DFT (r2SCAN) gives Pd and Ti on each other's sites in tetragonal TiPd2 (space group I4/mmm) (charge: 0) an energy to exchange two nearby atoms of 1.31 eV. DFT (r2SCAN) predicts that Cu and Sn on each other's sites in orthorhombic CaCuSn (space group Imm2) (charge: 0) has an energy to exchange two nearby atoms of 1.18 eV. DFT (r2SCAN) predicts that Fe and Ga on each other's sites in alpha-Fe6Ga5 (charge: 0) has an energy to exchange two nearby atoms of 0.51 eV. DFT (r2SCAN) gives Ba and Nb on each other's sites in tetragonal tungsten bronze Ba3Nb5O15 (charge: 0) an energy to exchange two nearby atoms of 5.05 eV.